Relaxed structures from a DFT study of these cases:
- interstitial S in TiAl3 (I4/mmm)
- a neutral Al vacancy in TiAl3 (I4/mmm); the lowest of the inequivalent Al sites
- S trapped at a vacancy of Al in TiAl3 (I4/mmm); the lowest of the inequivalent Al sites
- a neutral Ti vacancy in TiAl3 (I4/mmm)
- S trapped at a vacancy of Ti in TiAl3 (I4/mmm)
- S migration by the interstitial mechanism in TiAl3 (I4/mmm)

They can include metastable forms, forms that only their symmetry keeps from distorting, and reference structures, such as a clean host or a free molecule. Many lattices were held, and may come from another functional. Learned potentials proposed many of the starting structures, and made any amorphous part.

A supercell (81 Al, 1 S and 27 Ti atoms), relaxed in r2SCAN:
109
Lattice="-11.4657 0 0 0 11.4657 0 5.7329 -5.7329 -12.8346" pbc="T T T"
Al 3.823 -3.488 -12.822
Al 3.821 3.488 -12.822
Al -5.686 -3.8 -10.679
Al -1.911 -3.804 -10.675
Al 1.864 -3.8 -10.679
Al -3.805 -1.895 -10.68
Al -0.017 -1.895 -10.68
Al 3.821 -1.88 -10.663
Al -5.715 0 -10.687
Al -1.911 0 -10.678
Al 1.893 0 -10.687
Al -3.804 1.896 -10.681
Al -0.017 1.895 -10.68
Al 3.823 1.88 -10.663
Al -5.686 3.8 -10.679
Al -1.911 3.804 -10.676
Al 1.865 3.799 -10.678
Al -3.782 5.733 -10.662
Al -0.04 5.732 -10.662
Al 3.822 5.733 -10.445
Ti 3.822 -3.819 -8.568
Al -5.725 -1.91 -8.551
Al 1.904 -1.91 -8.551
Ti -3.821 0 -8.551
Ti -0.001 0 -8.551
Ti 3.822 0 -8.559
Al -5.725 1.91 -8.551
Al 1.903 1.91 -8.55
Ti 3.822 3.819 -8.568
Ti -3.81 -3.813 -8.547
Ti -0.012 -3.813 -8.546
Al -1.91 -1.903 -8.545
Al -1.911 1.903 -8.545
Ti -3.81 3.813 -8.547
Ti -0.012 3.813 -8.547
Al -5.699 5.733 -8.5
Al -1.911 5.733 -8.54
Al 1.877 5.733 -8.5
Al -7.644 -1.913 -6.428
Al -3.824 -1.914 -6.421
Al 0.001 -1.913 -6.42
Al -5.741 0 -6.432
Al -1.911 0 -6.421
Al 1.919 0 -6.432
Al -7.643 1.913 -6.428
Al -3.823 1.913 -6.421
Al 0.002 1.913 -6.42
Al -5.732 3.821 -6.422
Al -1.911 3.82 -6.415
Al 1.909 3.82 -6.422
Al -7.644 5.733 -6.422
Al -3.814 5.733 -6.411
Al -0.008 5.733 -6.411
Al -5.731 7.645 -6.422
Al -1.91 7.645 -6.414
Al 1.91 7.645 -6.422
Al -7.643 0 -4.303
Al -3.857 0 -4.344
Al 0.036 0 -4.345
Ti -9.541 1.921 -4.296
Ti -5.745 1.92 -4.296
Ti -1.911 1.916 -4.275
Al -7.643 3.831 -4.297
Al -3.829 3.823 -4.291
Al 0.008 3.823 -4.291
Ti -5.733 5.733 -4.291
Ti -1.911 5.732 -4.282
Ti 1.912 5.732 -4.291
Al -7.644 7.635 -4.298
Al -3.829 7.643 -4.291
Al 0.008 7.642 -4.29
Ti -9.542 9.545 -4.297
Ti -5.745 9.545 -4.296
Ti -1.911 9.55 -4.275
Al -1.91 0 -2.414
Al -9.515 0 -2.181
Al -5.771 -0.001 -2.18
Al -7.644 1.929 -2.167
Al -3.869 1.934 -2.164
Al 0.047 1.934 -2.165
Al -9.538 3.838 -2.163
Al -5.75 3.838 -2.162
Al -1.911 3.846 -2.172
Al -7.644 5.733 -2.164
Al -3.837 5.733 -2.155
Al 0.015 5.733 -2.155
Al -9.537 7.628 -2.162
Al -5.749 7.627 -2.163
Al -1.91 7.619 -2.172
Al -7.643 9.537 -2.167
Al -3.868 9.532 -2.164
Al 0.047 9.532 -2.164
Ti -11.192 0.002 -0.004
Ti -7.643 0 -0.004
S -1.912 0 -0.023
Al -9.484 1.977 -0.005
Al -5.803 1.977 -0.004
Ti -11.405 3.868 -0.004
Ti -7.644 3.86 -0.004
Ti -3.882 3.868 -0.004
Al -9.527 5.733 -0.004
Al -5.761 5.733 -0.004
Al -1.911 5.733 -0.004
Ti -11.406 7.598 -0.004
Ti -7.644 7.606 -0.004
Ti -3.882 7.597 -0.004
Al -9.485 9.489 -0.005
Al -5.804 9.487 -0.005
Ti -4.097 11.463 -0.003

A supercell (81 Al, 1 S and 27 Ti atoms), relaxed in r2SCAN:
109
Lattice="-11.4657 0 0 0 11.4657 0 5.7329 -5.7329 -12.8346" pbc="T T T"
Al -3.781 -3.786 -12.785
Al -0.001 -3.837 -12.821
Al 3.898 -3.823 -12.805
Ti -5.7 -1.867 -12.8
Ti -1.885 -1.902 -12.818
Al -3.789 0 -12.788
Al 0.018 0 -12.803
Al 3.817 -0.001 -12.822
Ti -5.701 1.866 -12.8
Ti -1.884 1.903 -12.818
Ti 1.918 1.929 -12.833
Al -3.781 3.785 -12.785
Al 0 3.838 -12.82
Al 3.898 3.824 -12.805
Ti -1.919 5.733 -12.827
Ti -5.612 5.733 -12.742
Al -5.709 -3.81 -10.672
Al -1.897 -3.818 -10.675
Al 1.92 -3.834 -10.706
Al -3.804 -1.901 -10.671
Al 0.013 -1.917 -10.689
Al 3.824 -1.916 -10.696
Al -5.728 0 -10.68
Al -1.887 0 -10.676
Al 1.919 -0.001 -10.694
Al -3.804 1.901 -10.671
Al 0.013 1.917 -10.689
Al 3.824 1.915 -10.697
Al -5.709 3.81 -10.672
Al -1.896 3.817 -10.676
Al 1.921 3.834 -10.705
Al -3.794 5.733 -10.664
Al -0.003 5.733 -10.696
Al 3.846 5.733 -10.694
Al -5.745 -1.919 -8.576
Al -1.908 -1.912 -8.563
Al 1.912 -1.921 -8.575
Ti 3.809 0 -8.567
Al -5.745 1.919 -8.577
Al -1.907 1.912 -8.563
Al 1.912 1.921 -8.575
Ti 3.816 3.833 -8.56
Al -5.725 5.733 -8.551
Al 1.905 5.733 -8.566
Ti 3.817 7.632 -8.56
Ti -3.825 0 -8.537
Ti 0.003 -0.001 -8.546
Ti -3.813 3.818 -8.54
Ti -0.002 3.822 -8.548
Al -1.908 5.732 -8.549
Ti -3.813 7.647 -8.54
Ti -0.002 7.644 -8.548
Al -3.853 -1.94 -6.45
Al -5.833 0 -6.491
Al 1.954 -0.001 -6.47
Al -3.852 1.94 -6.45
Al -7.662 -1.946 -6.427
Al 0.003 -1.937 -6.44
Al -1.932 0 -6.444
Al -7.662 1.945 -6.428
Al 0.003 1.937 -6.44
Al -5.747 3.838 -6.422
Al -1.922 3.818 -6.405
Al 1.9 3.837 -6.421
Al -7.654 5.733 -6.426
Al -3.819 5.732 -6.411
Al -0.015 5.732 -6.411
Al -5.747 7.628 -6.422
Al -1.923 7.647 -6.405
Al 1.901 7.628 -6.421
Al -4.002 0 -4.641
Al 0.085 -0.001 -4.588
Al -7.683 -0.001 -4.294
Ti -9.546 1.938 -4.278
Ti -5.801 1.941 -4.296
Al -7.661 3.849 -4.305
Al -3.826 3.812 -4.306
Al -0.02 3.823 -4.298
Ti -5.734 5.732 -4.284
Ti -1.921 5.732 -4.271
Ti 1.894 5.733 -4.281
Al -7.66 7.616 -4.304
Al -0.02 7.642 -4.297
Al -3.827 7.653 -4.306
Ti -9.547 9.527 -4.277
Ti -5.8 9.523 -4.296
Ti -1.936 -1.806 -4.188
Ti -1.933 1.807 -4.191
S -3 -0.002 -2.492
Al -5.846 0 -2.186
Al -0.89 0.002 -2.194
Al -9.56 0 -2.126
Al -7.673 1.929 -2.129
Al -3.979 2.105 -2.135
Al 0.152 2.17 -2.082
Al -1.924 3.826 -2.124
Al -9.481 3.906 -2.127
Al -5.807 3.888 -2.139
Al -7.63 5.733 -2.13
Al -3.822 5.733 -2.138
Al -0.006 5.732 -2.136
Al -9.481 7.561 -2.126
Al -5.808 7.577 -2.139
Al -1.923 7.638 -2.123
Al 0.15 9.296 -2.081
Al -3.98 9.359 -2.133
Al -7.672 9.536 -2.129
Ti -3.793 0 -0.081
Ti -3.815 3.802 0

A supercell (81 Al, 1 S and 27 Ti atoms), relaxed in r2SCAN:
109
Lattice="-11.4657 0 0 0 11.4657 0 5.7329 -5.7329 -12.8346" pbc="T T T"
Al 3.82 -3.821 -11.707
Al -1.911 -3.822 -10.696
Al -3.793 -1.872 -10.692
Al -0.029 -1.873 -10.691
Al -5.694 0.03 -10.691
Al -1.911 0.013 -10.705
Al 1.874 0.029 -10.691
Al -3.81 1.911 -10.706
Al -0.012 1.911 -10.705
Al 3.822 1.911 -10.696
Al -5.696 3.793 -10.692
Al -1.911 3.81 -10.705
Al 1.872 3.793 -10.692
Al -3.793 5.696 -10.692
Al -0.03 5.694 -10.691
Al -5.526 -3.819 -10.551
Al 3.82 5.526 -10.55
Al 1.703 -3.824 -10.549
Al 3.824 -1.703 -10.55
Ti 3.822 -3.821 -8.59
Ti -3.811 0.011 -8.554
Ti -0.011 0.011 -8.554
Al -1.911 1.911 -8.552
Ti -3.811 3.812 -8.554
Ti -0.011 3.811 -8.554
Al -5.714 -1.892 -8.504
Al -1.911 -1.901 -8.547
Al 1.892 -1.892 -8.505
Ti -7.643 0.019 -8.54
Al -5.722 1.911 -8.548
Al 1.901 1.912 -8.547
Ti -7.643 3.804 -8.54
Al -5.714 5.714 -8.505
Al -1.911 5.723 -8.548
Al 1.892 5.714 -8.504
Ti -3.804 7.643 -8.54
Ti -0.019 7.644 -8.54
Al -7.644 -1.912 -6.416
Al -3.822 -1.911 -6.417
Al -0.001 -1.911 -6.417
Al -5.732 0.001 -6.417
Al -1.911 0.003 -6.42
Al 1.912 0.001 -6.417
Al -7.643 1.911 -6.417
Al -3.818 1.911 -6.419
Al -0.003 1.911 -6.42
Al -5.732 3.821 -6.417
Al -1.911 3.819 -6.42
Al 1.911 3.822 -6.417
Al -7.643 5.734 -6.416
Al -3.821 5.733 -6.417
Al 0 5.733 -6.417
Al -5.734 7.644 -6.416
Al -1.911 7.644 -6.417
Al 1.913 7.644 -6.416
Al -7.643 -0.012 -4.295
Al -3.834 -0.013 -4.321
Al 0.013 -0.013 -4.318
Ti -9.534 1.911 -4.302
Ti -5.751 1.911 -4.3
Ti -1.91 1.911 -4.266
Al -7.643 3.834 -4.295
Al -3.834 3.834 -4.318
Al 0.013 3.835 -4.321
Ti -9.551 5.736 -4.275
Ti -5.735 5.735 -4.275
Ti -1.911 5.753 -4.301
Al -7.643 7.644 -4.276
Al -3.834 7.644 -4.295
Al 0.012 7.644 -4.295
Ti -1.911 9.535 -4.301
Ti -9.552 9.552 -4.275
Ti -5.736 9.551 -4.275
Al -1.917 -0.211 -2.266
Al -4.027 1.908 -2.263
Al 0.215 1.916 -2.268
Al -1.909 4.029 -2.265
Al -9.524 -0.035 -2.145
Al -5.764 -0.036 -2.144
Al -7.644 1.911 -2.14
Al -9.522 3.861 -2.144
Al -5.762 3.857 -2.145
Al -7.643 5.744 -2.132
Al -3.857 5.763 -2.145
Al 0.037 5.764 -2.144
Al -9.544 7.644 -2.132
Al -5.744 7.644 -2.132
Al -1.911 7.644 -2.14
Al -7.643 9.544 -2.132
Al -3.86 9.522 -2.144
Al 0.035 9.525 -2.145
S -1.899 1.907 -1.117
Ti -3.727 0.096 -0.001
Ti -0.103 0.103 -0.006
Al -9.541 1.912 -0.002
Al -5.746 1.911 -0.002
Ti -3.721 3.721 -0.002
Ti -0.096 3.727 -0.003
Ti -7.643 3.824 -0.001
Al -9.57 5.717 -0.003
Al -5.716 5.716 -0.003
Al -1.91 5.746 -0.002
Ti -11.464 7.644 -0.001
Ti -7.644 7.644 0.001
Ti -3.824 7.644 -0.001
Al -1.912 9.542 -0.002
Al -9.572 9.573 -0.004
Al -5.717 9.57 -0.003
Ti -7.643 11.464 -0.001

A supercell (81 Al, 1 S and 27 Ti atoms), relaxed in r2SCAN:
109
Lattice="-11.4657 0 0 0 11.4657 0 5.7329 -5.7329 -12.8346" pbc="T T T"
Al -3.776 -3.795 -12.83
Al 0.012 -3.818 -12.819
Ti -5.711 -1.905 -12.823
Ti -1.905 -1.901 -12.832
Ti 1.911 -1.891 -12.818
Al -3.814 0 -12.825
Al -0.007 0.001 -12.823
Ti -5.711 1.906 -12.823
Ti -1.904 1.903 -12.832
Ti 1.911 1.892 -12.818
Al -3.776 3.796 -12.829
Al 0.014 3.82 -12.819
Ti -5.582 5.735 -12.658
Al 3.856 -3.742 -12.627
Al 3.855 3.745 -12.625
Al -1.887 -3.816 -10.699
Al 1.908 -3.817 -10.676
Al -3.806 -1.903 -10.693
Al 0.007 -1.909 -10.698
Al 3.822 -1.879 -10.659
Al -5.718 0.001 -10.692
Al -1.904 0.001 -10.696
Al 1.903 0.001 -10.693
Al -3.807 1.904 -10.692
Al 0.007 1.91 -10.698
Al 3.822 1.88 -10.659
Al -1.887 3.817 -10.698
Al 1.908 3.819 -10.675
Al 0.01 5.733 -10.704
Al -5.7 -3.8 -10.642
Al -5.701 3.803 -10.642
Al -3.759 5.734 -10.644
Al 3.833 5.733 -10.623
Al -5.747 -1.919 -8.576
Al -1.898 -1.922 -8.593
Ti -3.824 0.001 -8.553
Ti 0.001 0.001 -8.565
Ti 3.802 0.001 -8.563
Al -5.747 1.92 -8.577
Al -1.899 1.923 -8.593
Ti -3.816 3.83 -8.563
Ti 0.008 3.827 -8.562
Al -1.896 5.733 -8.553
Ti -3.816 7.636 -8.564
Ti 0.008 7.639 -8.561
Al 1.9 -1.911 -8.547
Al 1.9 1.912 -8.547
Ti 3.805 3.824 -8.549
Al -5.738 5.733 -8.532
Al 1.902 5.733 -8.544
Ti 3.804 7.641 -8.549
Al -3.834 -2.022 -6.523
Al -5.882 0 -6.536
Al -1.843 0 -6.526
Al -3.833 2.023 -6.522
Al -7.678 -1.931 -6.418
Al -0.006 -1.931 -6.432
Al 1.892 0.001 -6.411
Al -7.677 1.932 -6.418
Al -0.005 1.932 -6.432
Al -5.771 3.836 -6.424
Al -1.899 3.843 -6.431
Al 1.896 3.825 -6.415
Al -7.67 5.733 -6.415
Al -3.831 5.733 -6.43
Al 0.004 5.733 -6.417
Al -5.771 7.629 -6.423
Al -1.9 7.622 -6.431
Al 1.896 7.641 -6.415
Al -3.917 0 -5.012
Ti -5.73 -1.901 -4.305
Ti -1.975 -1.928 -4.326
Ti 1.875 -1.898 -4.26
Al -7.657 0 -4.273
Al -0.05 0.001 -4.345
Ti -5.73 1.902 -4.305
Ti -1.976 1.93 -4.327
Ti 1.876 1.9 -4.26
Al -7.664 3.811 -4.285
Al -0.013 3.827 -4.297
Al -3.85 3.853 -4.318
Ti -5.766 5.734 -4.289
Ti -1.913 5.733 -4.28
Ti 1.904 5.733 -4.28
Al -3.85 7.614 -4.318
Al -0.013 7.639 -4.297
Al -7.664 7.656 -4.285
Al -3.037 0.002 -2.788
Al -5.703 0.001 -2.161
Al -9.517 0.001 -2.122
Al -7.622 1.907 -2.136
Al 0.019 1.957 -2.137
Al -3.926 2.174 -2.109
Al -9.544 3.823 -2.136
Al -1.884 3.831 -2.127
Al -5.807 3.89 -2.148
Al -7.691 5.734 -2.143
Al -3.82 5.734 -2.146
Al 0.011 5.733 -2.137
Al -9.543 7.643 -2.135
Al -5.807 7.578 -2.148
Al -1.884 7.637 -2.126
Al -3.926 9.293 -2.109
Al 0.02 9.509 -2.136
Al -7.621 9.56 -2.135
S -1.433 -0.002 -1.341
Ti -3.746 0.003 -0.057
Ti -7.622 0 -0.002
Al -1.897 5.733 -0.003

A supercell (80 Al, 1 S and 27 Ti atoms), relaxed in r2SCAN:
108
Lattice="-11.4657 0 0 0 11.4657 0 5.7329 -5.7329 -12.8346" pbc="T T T"
Al -1.911 -3.822 -10.701
Al -3.83 -1.919 -10.692
Al 0.009 -1.919 -10.691
Al -5.741 -0.008 -10.692
Al -1.911 -0.011 -10.716
Al 1.92 -0.009 -10.692
Al -3.833 1.91 -10.716
Al 0.012 1.912 -10.716
Al 3.822 1.911 -10.701
Al -5.741 3.83 -10.692
Al -1.91 3.833 -10.716
Al 1.919 3.83 -10.692
Al -3.83 5.741 -10.692
Al 0.008 5.741 -10.692
Al -5.724 -3.821 -10.578
Al 1.902 -3.823 -10.578
Al 3.823 -1.903 -10.578
Al 3.821 5.725 -10.578
Al -1.911 -1.91 -8.558
Ti -3.822 -0.001 -8.57
Ti 0.002 -0.001 -8.57
Al -5.731 1.911 -8.558
Al -1.911 1.911 -8.582
Al 1.91 1.911 -8.558
Ti -3.822 3.823 -8.57
Ti 0.001 3.823 -8.57
Al -1.91 5.731 -8.558
Al -5.726 -1.904 -8.506
Al 1.905 -1.905 -8.507
Ti -7.643 0.005 -8.544
Ti -7.643 3.817 -8.544
Al -5.726 5.726 -8.507
Al 1.904 5.726 -8.506
Ti -7.643 7.643 -8.524
Ti -3.817 7.644 -8.544
Ti -0.005 7.644 -8.544
Al -7.644 -1.909 -6.394
Al -3.821 -1.912 -6.417
Al -0.001 -1.913 -6.417
Al -5.734 0.001 -6.416
Al -1.91 -0.001 -6.439
Al 1.913 0.002 -6.417
Al -7.643 1.911 -6.416
Al -3.823 1.911 -6.439
Al 0.002 1.911 -6.439
Al -5.734 3.82 -6.417
Al -1.911 3.823 -6.439
Al 1.912 3.821 -6.417
Al -7.643 5.731 -6.394
Al -3.82 5.734 -6.417
Al -0.001 5.734 -6.417
Al -5.731 7.644 -6.394
Al -1.911 7.644 -6.416
Al 1.91 7.644 -6.394
Ti -1.911 -1.916 -4.289
Al -7.643 -0.002 -4.275
Al -3.828 -0.007 -4.327
Al 0.007 -0.006 -4.326
Ti -5.737 1.911 -4.289
Ti -1.911 1.911 -4.308
Ti 1.916 1.911 -4.289
Al -7.644 3.824 -4.276
Al -3.828 3.828 -4.326
Al 0.007 3.829 -4.327
Ti -9.555 5.732 -4.263
Ti -5.731 5.731 -4.263
Ti -1.911 5.738 -4.289
Al -7.644 7.644 -4.251
Al -3.823 7.644 -4.275
Al 0.002 7.644 -4.275
Ti -9.556 9.556 -4.263
Ti -5.732 9.556 -4.263
Al -1.912 -0.009 -2.255
Al -3.83 1.91 -2.255
Al 0.009 1.912 -2.255
Al -1.91 3.831 -2.255
Al -9.563 0.009 -2.141
Al -5.724 0.008 -2.141
Al -7.644 1.911 -2.132
Al -9.563 3.814 -2.141
Al -5.724 3.814 -2.141
Al -7.644 5.722 -2.117
Al -3.813 5.725 -2.141
Al -0.008 5.725 -2.141
Al -9.566 7.643 -2.117
Al -5.721 7.644 -2.117
Al -1.911 7.644 -2.132
Al -7.643 9.566 -2.117
Al -3.814 9.563 -2.141
Al -0.008 9.563 -2.141
Ti -7.643 0.015 0.001
Ti -3.664 0.158 0
Ti -0.164 0.164 0
Al -9.565 1.911 0.001
Al -5.723 1.911 0.001
S -1.911 1.913 0.001
Ti -3.658 3.659 0.001
Ti -0.158 3.664 0
Ti -7.644 3.808 0.001
Al -9.59 5.697 0.001
Al -5.697 5.697 0.001
Al -1.911 5.723 0.001
Ti -7.643 7.643 0.001
Ti -3.808 7.644 0.001
Ti -0.014 7.643 0.001
Al -9.59 9.591 0.001
Al -5.697 9.591 0.001
Al -1.911 9.565 0.001

A supercell (81 Al, 1 S and 26 Ti atoms), relaxed in r2SCAN:
108
Lattice="-11.4657 0 0 0 11.4657 0 5.7329 -5.7329 -12.8346" pbc="T T T"
S -5.735 5.73 -11.881
Al -1.902 -3.805 -10.719
Al 1.902 -3.805 -10.719
Al -3.805 -1.903 -10.719
Al 0 -1.903 -10.698
Al 3.806 -1.903 -10.718
Al -5.733 0 -10.689
Al -1.902 0 -10.698
Al 1.903 0 -10.698
Al -3.805 1.902 -10.719
Al 0.001 1.902 -10.698
Al 3.805 1.903 -10.72
Al -1.902 3.805 -10.719
Al 1.903 3.804 -10.72
Al 0 5.733 -10.689
Al -5.733 -3.714 -10.608
Al -5.732 3.713 -10.607
Al -3.713 5.733 -10.609
Al 3.712 5.733 -10.606
Ti -3.819 -3.819 -8.556
Ti 0 -3.816 -8.554
Ti 3.819 -3.819 -8.556
Al -1.908 -1.909 -8.558
Al 1.908 -1.908 -8.558
Ti -3.815 0 -8.554
Ti 0 0 -8.555
Ti 3.816 0 -8.554
Al -1.907 1.907 -8.558
Al 1.908 1.908 -8.558
Ti -3.819 3.818 -8.556
Ti 0 3.815 -8.554
Ti 3.819 3.818 -8.555
Al -5.732 -1.891 -8.502
Al -5.733 1.89 -8.501
Al -5.733 5.732 -8.499
Al -1.89 5.733 -8.502
Al 1.89 5.732 -8.501
Al -7.648 -1.907 -6.412
Al -3.817 -1.907 -6.412
Al 0 -1.908 -6.413
Al -5.733 0 -6.403
Al -1.908 0 -6.413
Al 1.908 0 -6.413
Al -7.649 1.906 -6.411
Al -3.817 1.906 -6.412
Al 0 1.907 -6.413
Al -5.733 3.82 -6.41
Al -1.906 3.817 -6.412
Al 1.907 3.816 -6.411
Al -7.645 5.732 -6.41
Al -3.82 5.733 -6.41
Al 0 5.732 -6.403
Al -5.732 7.645 -6.41
Al -1.906 7.649 -6.412
Al 1.907 7.648 -6.411
Ti -5.733 -1.915 -4.286
Al -7.642 0 -4.263
Al -3.823 -0.001 -4.264
Ti -9.557 1.908 -4.27
Ti -5.732 1.914 -4.286
Ti -1.908 1.908 -4.269
Al -7.644 3.82 -4.277
Al -3.821 3.821 -4.277
Al 0 3.823 -4.263
Ti -5.732 5.732 -4.286
Ti -1.914 5.732 -4.286
Ti 1.915 5.733 -4.286
Al -7.644 7.644 -4.277
Al -3.821 7.644 -4.277
Al 0 7.642 -4.263
Ti -9.557 9.557 -4.269
Ti -1.909 9.557 -4.27
Al 0 0 -4.225
Al -9.514 0 -2.141
Al -5.733 0 -2.148
Al -1.951 -0.001 -2.142
Al -7.633 1.922 -2.143
Al -3.832 1.922 -2.143
Al 0.001 1.951 -2.141
Al -9.543 3.832 -2.143
Al -5.733 3.825 -2.146
Al -1.922 3.832 -2.143
Al -7.64 5.732 -2.146
Al -3.825 5.733 -2.146
Al 0 5.732 -2.148
Al -9.543 7.633 -2.143
Al -5.732 7.64 -2.146
Al -1.922 7.633 -2.143
Al -7.633 9.543 -2.143
Al -3.832 9.543 -2.143
Al 0 9.514 -2.141
Al -9.601 1.864 -0.061
Al -1.864 1.864 -0.062
Al -9.601 9.601 -0.062
Al -1.863 9.602 -0.062
Ti -7.612 0 -0.01
Ti -3.853 0 -0.009
Al -5.732 1.918 -0.009
Ti -7.637 3.828 -0.009
Ti -3.827 3.827 -0.008
Ti 0 3.853 -0.009
Al -9.547 5.732 -0.009
Al -5.732 5.732 -0.01
Al -1.918 5.733 -0.009
Ti -7.638 7.638 -0.008
Ti -3.828 7.637 -0.009
Ti 0 7.612 -0.01
Al -5.732 9.547 -0.009

A supercell (81 Al, 1 S and 26 Ti atoms), relaxed in r2SCAN:
108
Lattice="-11.4657 0 0 0 11.4657 0 5.7329 -5.7329 -12.8346" pbc="T T T"
Al 3.814 -3.575 -12.831
Al -1.909 -3.821 -10.708
Al 1.89 -3.794 -10.701
Al -5.706 -3.718 -10.666
Al -3.783 -1.895 -10.697
Al -0.011 -1.91 -10.695
Al 3.813 -1.862 -10.681
Al -5.708 0 -10.685
Al -1.9 0 -10.688
Al 1.882 0 -10.689
Al -3.784 1.894 -10.698
Al -0.011 1.909 -10.694
Al 3.812 1.862 -10.681
Al -5.708 3.718 -10.667
Al -1.908 3.821 -10.708
Al 1.891 3.793 -10.7
Al -3.783 5.733 -10.69
Al 0.007 5.733 -10.697
Al 3.72 5.731 -10.524
Ti -3.814 -3.817 -8.569
Ti 0.004 -3.819 -8.556
Ti 3.836 -3.821 -8.587
Al -5.718 -1.897 -8.553
Al -1.9 -1.912 -8.554
Al 1.912 -1.912 -8.551
Al -5.719 1.896 -8.554
Al -1.901 1.911 -8.555
Al 1.913 1.912 -8.551
Ti -3.814 3.817 -8.57
Ti 0.003 3.817 -8.557
Ti 3.836 3.821 -8.586
Al -5.712 5.733 -8.584
Al -1.903 5.733 -8.576
Ti -7.646 -0.001 -8.547
Ti -3.802 0 -8.548
Ti 0.007 0.001 -8.546
Al 1.887 5.732 -8.493
Al -7.634 -1.907 -6.42
Al -3.817 -1.913 -6.423
Al 0.007 -1.911 -6.416
Al -5.734 -0.001 -6.422
Al -1.894 0 -6.421
Al 1.917 0 -6.416
Al -7.635 1.907 -6.421
Al -3.817 1.911 -6.423
Al 0.007 1.911 -6.416
Al -5.726 3.822 -6.427
Al -1.901 3.826 -6.423
Al 1.916 3.82 -6.42
Al -7.626 5.733 -6.422
Al -3.816 5.733 -6.427
Al -0.001 5.732 -6.421
Al -5.726 7.643 -6.427
Al -1.902 7.64 -6.422
Al 1.916 7.644 -6.42
Al -3.846 -0.001 -4.351
Ti -5.73 -1.916 -4.287
Al -7.635 0 -4.267
Al 0.021 0 -4.26
Ti -9.547 1.916 -4.274
Ti -5.729 1.914 -4.287
Ti -1.896 1.912 -4.257
Al -7.633 3.821 -4.289
Al -3.821 3.82 -4.291
Al 0.015 3.836 -4.29
Ti -9.535 5.732 -4.295
Ti -5.725 5.733 -4.297
Ti -1.913 5.731 -4.296
Al -7.634 7.644 -4.288
Al -3.82 7.645 -4.291
Al 0.014 7.629 -4.289
Ti -9.547 9.55 -4.273
Ti -1.896 9.554 -4.257
Al -2.012 -0.001 -2.323
Al -9.515 0 -2.153
Al 0.026 2.015 -2.176
Al -1.919 3.868 -2.16
Al -7.633 5.732 -2.155
Al -3.85 5.732 -2.155
Al 0.024 5.732 -2.158
Al -1.92 7.596 -2.161
Al 0.025 9.45 -2.176
Al -5.726 0 -2.147
Al -7.641 1.912 -2.135
Al -3.842 1.938 -2.142
Al -9.516 3.838 -2.146
Al -5.743 3.823 -2.149
Al -9.516 7.626 -2.146
Al -5.744 7.642 -2.149
Al -3.842 9.526 -2.143
Al -7.641 9.553 -2.135
Ti -7.645 0 -0.004
Ti -3.796 -0.002 -0.005
S -1.199 0.003 -0.016
Al -9.655 1.833 -0.004
Al -5.742 1.906 -0.005
Ti -7.654 3.801 -0.004
Ti -11.425 3.881 -0.004
Ti -3.866 3.857 -0.004
Al -9.517 5.733 -0.004
Al -5.773 5.732 -0.005
Al -1.919 5.733 -0.004
Ti -11.425 7.586 -0.004
Ti -3.868 7.608 -0.004
Ti -7.653 7.664 -0.004
Al -1.919 9.309 0.001
Al -9.654 9.631 -0.005
Al -5.742 9.559 -0.005
